MgO, Au atom occupying a Mg lattice site, charge +2, spin 1/2, about D4h symmetry, nucleus: Mg with 6 O at 2.05 to 2.18 Å, 3.04 Å from the atom with the most spin, mean of 8 alike by PBEsol on HSE06 geometries (remark: the isotropic part lacks core polarization) -> isotropic HFCC of magnesium-25 0.71 MHz, anisotropic ²⁵Mg hyperfine coupling constant b (A∥ = a + 2b) -0.10 MHz